Simulation summary

Interstitial H in C (Fd-3m) (charge -1, D3d symmetry, local vibrational mode: the 2nd highest of 2, a bend or wag of H across its bonds to C and C, 2-fold degenerate) was studied in RPBE at r2SCAN's lattice, where its harmonic frequency ω equals 1453 cm⁻¹.